formula, symmetry, method, result
Rb2HgBr3Cl, Immm, r2SCAN+rVV10 shifted to the HSE06 gap, refractive index n along [100] at λ = 589 nm 1.91; real part of the refractive index for E ∥ b at 589 nm 1.99; refractive index n in the crystallographic c direction at λ = 589 nm 1.94
KCrHfS4, Pm, r2SCAN shifted to the HSE06 gap, refractive index along c* at a wavelength of 589 nm 2.36; refractive index n along [100] at λ = 589 nm 2.89; real part of the refractive index for E ∥ b at 589 nm 2.98
Sr4SnSe5, I4, r2SCAN+rVV10 shifted to the HSE06 gap, ordinary refractive index at 589 nm 2.65; refractive index n in the crystallographic c direction at λ = 589 nm 3.07
BaSr2TiO5, Immm, r2SCAN shifted to the HSE06 gap, refractive index n along [100] at λ = 589 nm 2.08; real part of the refractive index for E ∥ b at 589 nm 2.04; refractive index n in the crystallographic c direction at λ = 589 nm 2.07
CaZn2Ti8O19, P1, r2SCAN shifted to the HSE06 gap, RI at 589 nm (27° from the c axis) 2.29; refractive index at 589 nm in a direction 39° from the b axis 2.33; refractive index n at 44° from [100] (λ = 589 nm) 2.34
Ba2HfO4, I4/mmm, r2SCAN shifted to the HSE06 gap, ordinary refractive index at 589 nm 1.99; refractive index n in the crystallographic c direction at λ = 589 nm 2.03
gold difluoride, Immm, r2SCAN+rVV10 shifted to the HSE06 gap, refractive index n along [100] at λ = 589 nm 3.25; real part of the refractive index for E ∥ b at 589 nm 1.68; refractive index n in the crystallographic c direction at λ = 589 nm 1.82
Bi3S4Cl, C2/m, r2SCAN shifted to the HSE06 gap with spin–orbit coupling, RI at 589 nm (44° from the c axis) 4.17; real part of the refractive index for E ∥ b at 589 nm 4.57; refractive index n at 22° from [100] (λ = 589 nm) 4.70
BiAl2BO6, C2/c, r2SCAN shifted to the HSE06 gap with spin–orbit coupling, "n (λ = 589 nm, E nearly ⊥ bc) 1.95; real part of the refractive index for E ∥ b at 589 nm 2.01; RI at 589 nm (4° from the c axis) 2.05"
K3Li2NbF9, P-3m1, r2SCAN shifted to the HSE06 gap, ordinary refractive index at 589 nm 1.50; refractive index n in the crystallographic c direction at λ = 589 nm 1.49
YbMnF5, C2/c, r2SCAN+U shifted to the HSE06 gap, real part of the refractive index for E ∥ b at 589 nm 1.58; refractive index n in the crystallographic c direction at λ = 589 nm 1.83; refractive index at 589 nm normal to the bc plane 3.88
TiICl2, Amm2, r2SCAN+U+rVV10 shifted to the HSE06 gap, refractive index n along [100] at λ = 589 nm 2.32; real part of the refractive index for E ∥ b at 589 nm 2.22; refractive index n in the crystallographic c direction at λ = 589 nm 2.06
C10H9N3, P-1, r2SCAN+rVV10 shifted to the HSE06 gap, RI at 589 nm (35° from the c axis) 1.51; refractive index n at 8° from [100] (λ = 589 nm) 1.92; refractive index at 589 nm in a direction 30° from the b axis 2.29
BaAc2H8, Immm, r2SCAN shifted to the HSE06 gap, refractive index n along [100] at λ = 589 nm 2.35; real part of the refractive index for E ∥ b at 589 nm 2.39; refractive index n in the crystallographic c direction at λ = 589 nm 2.35
RbSO2Br, Pmmn, r2SCAN+rVV10 shifted to the HSE06 gap, refractive index n along [100] at λ = 589 nm 2.98; real part of the refractive index for E ∥ b at 589 nm 1.77; refractive index n in the crystallographic c direction at λ = 589 nm 1.75
CsIn2TiCl6, C2/m, r2SCAN+U+rVV10 shifted to the HSE06 gap, RI at 589 nm (18° from the c axis) 1.93; real part of the refractive index for E ∥ b at 589 nm 1.95; refractive index n at 41° from [100] (λ = 589 nm) 1.98